Computed values

r2SCAN with spin–orbit coupling gives tetragonal ScFeNi2C (P4/mmm, #123) a m_orb(Sc) for M ∥ c of -0.003 Bohr magnetons, a local orbital moment on Sc for spin quantisation along the a axis of -0.001 Bohr magnetons and a local orbital moment on Fe for spin quantisation along the a axis of 0.019 Bohr magnetons.